First-principles data

Compound & Space group & Case & Method & Remark & Result \\
\hline
K4ZnSb2 & R-3m & Cu incorporated on the Zn sublattice (Cu_Zn), 1 in 4 & HSE & doubtful: differences from other cells or methods may come from unequal k-meshes, smearings or other settings & calculated largest gap near E_F 0.850 eV \\
RuIrCo & I4mm & - & PBEsol+DMFT & - & maximum long-time d-shell magnetic moment in the paramagnetic phase 0.445 μ_B; largest instantaneous d-shell magnetic moment 1.583 μ_B \\
AuAg & Pmma & (0 0 1) surface, 15.0 Å film & DFT-LDA & doubtful: it includes the strain energy of another functional's geometry & specific surface energy 1.2 J/m² \\
CoVO4 & C2/m & - & r²SCAN & - & atomic volume 11 Å^3/atom \\
NbMo15 & Pm-3m & neutral Nb-on-Mo antisite (site 1 of 4), 32-atom cell, Nb-rich & PET-MAD-S 1.6 (machine-learned potential) & - & E_f -0.3 eV \\
TaAu5 & P4/mmm & (1 1 0) surface, 6.2 Å film & GGA-PBEsol & - & specific surface energy 1.5 J/m² \\
IrRhGa8Al2 & I422 & - & rev-vdW-DF2 & - & calculated VBM–CBM gap 0.0 eV \\
TiAg & - & (101) film, about 14 Å thick & HSEsol & - & work function φ 4.2 eV \\
InGa4As4Sb & Cm & (0 1 0) surface, 8.2 Å film & r²SCAN & - & specific surface energy 0.6 J/m² \\
CrAg7 & Fm-3m & neutral missing Ag atom (v_Ag) (next to 12 Ag), 32-atom cell, Cr-rich & r²SCAN & - & E_f 1.0 eV \\
HfZr2NbN4 & R-3m & - & PBEsol+DMFT & - & maximum long-time d-shell magnetic moment in the paramagnetic phase 0.104 μ_B; largest instantaneous d-shell magnetic moment 1.605 μ_B \\
CsKV2N4 & I-4m2 & - & MACE-MPA-0 (machine-learned potential) & - & E_mix (ref. CsVN2 and KVN2, both Fd-3m) 3.189 meV atom⁻¹ \\